Calculations on a surface Hf atom (bonded to 5 O and N, and to O of the adsorbate; 1.2 Å below the adsorbate-free surface's top heavy atom) beside adsorbed atomic O on aminated m-HfO2(001) with 3.8 bridging NH2/nm² and 3.8 bridging OH/nm² (coverage 0.95 × 10¹⁴ cm⁻²) with r²SCAN ΔSCF on r²SCAN+rVV10 geometries (remark: its lab check passed, but had no case like this; the surface is metastable, as it has a lower form; at best metastable, as a reacted form is lower; a bond of the surface opens; less sure for a transition metal in a compound) yield a ΔEB(Hf 4f7/2) relative to the substrate line of -0.34 eV, an initial-state term of ΔEB(Hf 4f7/2) relative to the substrate line of -0.56 eV and a final-state component of the Hf 4f7/2 CLS (referenced to the substrate line) of 0.22 eV.